DFT results

With SevenNet-l3i5 (machine-learned potential), we obtain for the fcc Ir (110) surface (12.2 Å thick) a surface energy of 2.77 J/m².

When Ni (Fm-3m) is measured, the mean surface energy is 2.28 J/m² (crystal-vapor). Calculations on the fcc Ni (111) surface (8.1 Å thick) with PBE yield a surface energy of 1.91 J/m².

With PBE, we obtain for the AgTcO4 (001) surface (space group I41/a, no. 88) (5.5 Å thick) (remark: doubtful: it includes the strain energy of another functional's geometry) a surface energy of -0.03 J/m².

Calculations on the HfTiNi2Sn2 (110) surface (space group Pmn21, no. 31) (3.8 Å thick) with r2SCAN yield a surface energy of 1.91 J/m².

Calculations on the HfMoP (10-10) surface (space group P-62m, no. 189) (17.8 Å thick) with PET-MAD-S 1.6 (machine-learned potential) yield a surface energy of 2.36 J/m².

Calculations on the RuNiAl6 (11-20) surface (space group P-6m2, no. 187) (6.3 Å thick) with PBE (remark: doubtful: it includes the strain energy of another functional's geometry) yield a surface energy of 1.21 J/m².

In experiments on Ge (Fd-3m), the surface energy is 1.1 J/m² ((111) face). With r2SCAN, we obtain for the simple cubic Ge (111) surface (9.2 Å thick) a surface energy of 0.90 J/m².

With PBE, we obtain for the Na3PSe4 (001) surface (space group P-421c, no. 114) (11.2 Å thick) a surface energy of 0.23 J/m².